Within HSE06, Ba₂SnO₂Te₂ in P2₁/m, monoclinic is found to have a calculated band gap E_g of 2.14 eV.